Calculated properties

Task: estimate the harmonic transition-state theory on rev-vdW-DF2 result for the reaction Mo(Cp)* → Mo(cyclo[CCHCHCHCH])* + H* on Si-terminated hexagonal MoSi2(10-11) (remark: this method missed its lab check on barriers).
Answer: base-10 logarithm of the forward reaction rate constant in s⁻¹ at 200 °C -3.7, base-10 logarithm of the forward reaction rate constant in s⁻¹ at 300 °C -0.9, base-10 logarithm of the forward reaction rate constant in s⁻¹ at 400 °C 1.0 and log10(k$_{rev}$/s⁻¹) at 300 °C, per site at unit coverages -0.7

Task: estimate the r²SCAN+rVV10 result for CaSnO$_{3}$ perovskite (SG Pnma, σ$_{ij}$ = 0, pseudocubic a ≤ b ≤ c) (remark: this method missed its lab check).
Answer: soft-mode wavenumber along a 114 cm⁻¹, frequency of the soft mode polarized along b 199 cm⁻¹, soft-mode frequency ω$_{s}$ in the c direction 199 cm⁻¹, fraction of the a-axis ionic permittivity due to the soft mode 0.30, fraction of the b-axis ionic permittivity due to the soft mode 0.16 and soft-mode share of the c-axis lattice permittivity 0.16

Q: What does PBEsol on rescaled r²SCAN geometries give for a free-standing [001] nanowire (d = 0.79 nm) of TiSi$_{2}$ [Fddd] (axes chosen so that a < b < c, 30-atom Ti$_{10}$Si$_{20}$ repeat unit) (remark: not checked against measurements; partly reconstructed from the ideal cut)?
A: The energy per atom relative to the bulk crystal at 0 K is 0.949 eV/atom and the energy relative to bulk, normalised to the nominal surface area (T = 0 K) is 2.17 J/m2.

Q: What does r²SCAN give for Cl on O's site in amorphous InGaZnO4 (cooled at 270 K/ps) (at an O site originally bonded to Ga at 1.82 Å, In at 2.14 Å, In at 2.32 Å) (remark: a learned potential made the glass; not checked against measurements; one site in one model; includes a lasting rearrangement of the glass; in a larger cell the conduction band may take its electrons)?
A: The (+1/-1) level's depth below the conduction band minimum is -0.64 eV.

Task: estimate the HSE result for vanadium incorporated on the hafnium sublattice in monoclinic HfO$_{2}$ (M$_{tot}$ = 0 μ_B at q = +1, M$_{tot}$ = 1 μ_B at q = 0) (remark: such barriers missed their lab check, and real ones can be far lower).
Answer: activation barrier for capture of an electron at charge +1, Marcus model 2.07 eV

Q: What does BEEF-vdW on rev-vdW-DF2 geometries give for an ordered monolayer of the carboxylic acid C5H10O2 (R-COOH → RCOO* + ½ H2, R = butyl) on pristine Mo(110) (4.77 molecules/nm², 1 per cell) (remark: this kind of calculation missed its lab check; such changes were mostly too negative; a carboxylate has bent over, and binds through its carbon too)?
A: The ΔΦ is -0.73 eV.

Q: What does RPBE ΔSCF on r²SCAN+rVV10 geometries give for a surface Ru atom (bonded to 9 Ru, and to 2 C of the adsorbate; level with the adsorbate-free surface's top heavy atom; one of 2 alike) beside the adsorbed product of the step Ru(EtCp)2 → C14H17Ru* + H* (Ru(EtCp)2 dissociates at a C-H bond of an ethyl's CH3) on bare Ru(0001) (coverage 0.99 per nm²) (remark: its lab check passed, but had no case like this; the product may have lower forms)?
A: The Ru 3d5/2 XPS peak position on a Fermi-referenced binding-energy scale calibrated with one measured line is 279.68 eV and the ruthenium 3d5/2 core-electron binding energy shift (ΔCEBE) from the same level in the substrate is -0.32 eV.

Task: estimate the r²SCAN result for an O atom (neighbours Ga at 1.82 Å (which has 4 O), Ga at 1.83 Å (4 O); H at 2.03 Å; 2.03 Å from the defect) with the most spin in its sphere at interstitial H (charge 0; as H on metal; nearest metals Ga at 1.8 Å, Ga at 2.2 Å, Ga at 2.6 Å, Ga at 2.8 Å and Ga at 3.4 Å) in amorphous Ga2O3 (remark: a learned potential made the glass; this form is never the stable one in HSE06).
Answer: integrated s spin density within the atom's PAW sphere 0.006 electrons and p spin population ρ$_{p}$ inside the atom's PAW sphere 0.321 electrons